At the r2SCAN, for the best-conducting or the mean polarisation level, NiPdSi$_2$ [Pmc2$_1$, #26] (remark: above a zero of ε1 at 1.44 eV that is too damped to count) shows an energy of the lowest plasmon for the best-conducting or the mean polarisation of 20.20 eV.
At the Eliashberg theory (on r2SCAN's linear response, with PBEsol's spin-orbit correction) level, CdSiTe3 [P-31m] (spin-orbit: if heavy) shows a coherence length without defects in r2SCAN, with any correction for spin-orbit coupling of 495 nm and a product of λ and the phonons' mean square energy in r2SCAN, with any correction for spin-orbit coupling of 101 meV².
According to DFT-HSE06, orthorhombic GeS (carriers: electrons) has an electron mass in HSE06, in the lightest direction of 0.10 mₑ, an electron mass in HSE06, in the heaviest direction of 0.75 mₑ, an assured density-of-states mass of the electrons in HSE06 of 0.20 mₑ, a complexity factor of the electrons in HSE06 of 1.5, an assured complexity factor of the electrons in HSE06 of 1.5 and a least vertical distance from the electrons' band to the next, near its edge, in HSE06 of 1.29 eV.
At the DFT-r2SCAN level, 3R-WSe$_2$ [R3m, #160] shows an electronic permittivity by r2SCAN of 11.69.
At the DFT-r2SCAN level, MnPtGe [F$\bar{4}$3m, #216] shows an energy of formation of -0.48 eV per atom.
According to DFT-r2SCAN, Ti$_3$Co$_2$Cu$_2$Sb$_4$ [R3m, #160] has a bulk modulus of 111 GPa.
At the DFT-r2SCAN level, the (010) surface of MnGeO4 [Pmn21] shows an ionization potential of 8.40 eV.
According to phonons at Γ and the response to a field (r2SCAN+rVV10), Pb$_7$Bi$_4$Te$_{13}$ [P$\bar{1}$, #2] (temperature: 600, carriers: electrons, doping: 19) has a static permittivity, as AMSET was given it of 144.8 and a polar phonon's effective energy of 14 meV.
At the DFT-r2SCAN level, Ba$_3$SnTe [Pnma, #62] shows a density of 4.45 g/cm³, an energy above competing phases of 123 meV/atom and a cohesive energy of 3.52 eV/atom.
According to DFT-r2SCAN, CsAl$_3$SnSb$_2$ [Ama2, #40] has a theoretical band gap of 0.12 eV.
At the DFT-r2SCAN level, MgBeSiO4 [Cmcm] shows a static permittivity of 7.2.
At the DFT-PBEsol level, the (110) facet of TaNbGeSi$_3$ [P4mm, #99] shows a surface energy of 2.16 J/m².
According to DFT-r2SCAN, AlZr$_4$N$_3$ [P6$_3$/mmc, #194] (spin-orbit: if heavy) has a phonon-limited resistivity at 300 K along the best direction in r2SCAN, with any correction for spin-orbit coupling of 57.90 μΩ cm, a ratio of the highest to the lowest resistivity by direction in r2SCAN, with any correction for spin-orbit coupling of 1.15, a phonon-limited resistivity at 77 K by Ziman's formula in r2SCAN, with any correction for spin-orbit coupling of 5.61 μΩ cm, a rise of the phonon-limited resistivity with temperature at 300 K in r2SCAN, with any correction for spin-orbit coupling of 0.438 % per K, a Drude lifetime of the electrons at 300 K in r2SCAN, with any correction for spin-orbit coupling of 11.5 fs and a plasma energy in r2SCAN, with any correction for spin-orbit coupling of 2.58 eV.
At the DFT-r2SCAN level, double perovskite Bi$_2$FeCrO$_6$ shows an energy of formation of -1.66 eV per atom.
According to DFT-r2SCAN, PON [Cc, #9] has a net moment of 0.00 μB per atom.
At the Boltzmann equation in PET-MAD, on a structure that the potential relaxed and DFT didn't level, Cu$_2$MoO$_4$ [Pbcn, #60] (temperature: 300) shows a share of the lattice thermal conductivity that is tunnelling between modes at 300 K by the Boltzmann equation in a learned potential of 13.34 %, a share of the heat-carrying phonons' scattering that is by four-phonon collisions at 300 K by the Boltzmann equation in a learned potential of 18.8 %, a free path beyond which half of the heat is carried at 300 K by the Boltzmann equation in a learned potential of 13.8 nm, a lattice thermal conductivity along a at 300 K by the Boltzmann equation in a learned potential of 4.11 W/(m K), a lattice thermal conductivity along b at 300 K by the Boltzmann equation in a learned potential of 1.41 W/(m K) and a lattice thermal conductivity along c at 300 K by the Boltzmann equation in a learned potential of 2.73 W/(m K).
At the DFT-r2SCAN level, GaMo$_4$O$_6$ [P4/mbm, #127] shows a volume of 11.8 Å³ per atom.
At the DFT-r2SCAN level, Ni$_7$Be [Fm$\bar{3}$m, #225] shows an energy of formation of -0.07 eV per atom.
At the r2SCAN+U level, LiSr$_2$UO$_4$N [Cmme, #67] shows a bulk modulus of 94 GPa.
According to DFT-r2SCAN, LiNbO3-type MgTiO$_3$ has a net moment of 0.00 μB per atom.
According to DFT-r2SCAN, HfGeBr$_4$Cl$_2$ [P1, #1] has a bulk modulus of 7 GPa.
At the r2SCAN+U level, BiMnSnO$_5$ [Pbam, #55] (temperature: 300) shows a share of the heat-carrying phonons' scattering that is by four-phonon collisions at 300 K by the Boltzmann equation in r2SCAN+U of 18.1 % and a free path beyond which half of the heat is carried at 300 K by the Boltzmann equation in r2SCAN+U of 9.2 nm.
According to r2SCAN+rVV10, RbSi$_3$As$_3$ [Pmn2$_1$, #31] has a shear modulus of 18 GPa and a Young's modulus of 45 GPa.
At the DFT-r2SCAN level, ScSbO$_4$ [Pnc2, #30] shows a volume of 11.6 Å³ per atom.
At the DFT-r2SCAN level, BaGe2As2 [P42mc] shows a net moment of 0.00 μB per atom.
At the DFT-HSE06 level, NiZrS$_2$ [P3m1, #156] shows a theoretical least direct gap of 1.00 eV.
At the r2SCAN+DMFT at 600 K, paramagnetic, with an assumed rate for phonons level, LiNi3O4 [Pm-3m] (double counting: following, bands: r2scan, kelvin: 600) shows a resistivity at 600 K by DMFT of 284 μΩ cm.
According to r2SCAN+rVV10, orthorhombic MgSiN$_2$ [Pna2$_1$, #33] has a lattice thermal conductivity in its best direction at 300 K by the Boltzmann equation in r2SCAN of 62.59 W/(m K).
At the DFT-HSE06 level, Pb2TiGeO6 [Fm-3m] shows an electronic permittivity of 6.09, a lowest optical vibration at Γ of -42 cm⁻¹ and a highest vibration at Γ, with the longitudinal shift of 803 cm⁻¹.
According to AMSET without the carriers' screening of phonons (r2SCAN's bands fitted to HSE06's, with spin-orbit coupling), Ba$_3$MgTe$_2$S$_3$ [P6$_3$/m, #176] (temperature: 600, bands: hse06, carriers: electrons, doping: 19) has a Seebeck coefficient with 10¹⁹ electrons per cm³ at 600 K by AMSET of -427 μV/K, a peak power factor with electrons at 600 K by AMSET of 34.4 μW/(cm K²), a peak power factor with electrons at 600 K by AMSET along the best axis of 103.2 μW/(cm K²), a ratio of the best axis's peak power factor with electrons at 600 K by AMSET to the worst axis's at that doping of 1000 and a peak figure of merit with electrons at 600 K for an assumed lattice of 1.27.
According to DFT-r2SCAN, Nb$_3$W [Cmmm, #65] has a volume of 17.4 Å³ per atom.
According to DFT-r2SCAN, SrAc$_2$O$_4$ [I$\bar{4}$2d, #122] has a static permittivity of 30.4.